Computed values

free-standing brookite TiO$_{2}$(001) slab with 6 cation layers, reference cell for hkl: 9.2 × 5.4 × 5.1 Å, adsorbate loading per face: 1 NH$_{3}$ per 50 Å² | PBEsol on r²SCAN+rVV10 geometries (remark: not checked against measurements; these methods wrongly put other TiO2 phases below rutile) | energy relative to the bulk rutile (P42/mnm) phase and free NH3 at 0 K: 144.1 meV per cation | energy of the crystal that it was cut from relative to the bulk rutile (P42/mnm) phase: -41.9 meV per cation